{"formula": "RuCo", "sg": "P2/m", "xc": "PET-OMat-S (machine-learned potential)", "average volume per atom [Å3/atom]": 12.2}
{"formula": "PbMg2S2Se", "sg": "#156", "xc": "PET-MAD-S 1.6 (machine-learned potential)", "average volume per atom [Å3/atom]": 27.7}